## thermal ALD cycle Nb(CH<sub>3</sub>)<sub>3</sub>Cl<sub>2</sub> → purge → SiH<sub>3</sub>CH<sub>3</sub> → purge for NbSi<sub>2</sub> on the Si-terminated (10-12) surface of NbSi<sub>2</sub>, doses: 10 Pa for 2 s then 100 Pa for 10 s, with 5 s purges
a mean-field microkinetic model on optB88-vdW//rev-vdW-DF2 (worse than guessing on published processes) results
remark: this model missed its lab check; the model has no sink for the precursor's carbon, so any that stays limits growth; some by-products' volatility is assumed; saturation is unsure, as dense layers rebuild the surface; no growth of NbSi2, with solid C favoured; that may be false, as this functional puts deposition too far uphill; not yet steady
net Nb growth per cycle (200 °C): 0.00 atoms/nm²
net Si growth per cycle (200 °C): 0.00 atoms/nm²
net Nb growth per cycle (300 °C): 0.00 atoms/nm²
net Si growth per cycle (300 °C): 0.00 atoms/nm²

## the reaction N(CH3)2* + NH3* → HN(CH3)2* + NH2* on Mo(321)
optB88-vdW//rev-vdW-DF2 results
remark: not checked against measurements
reaction energy (each species adsorbed separately): -0.10 eV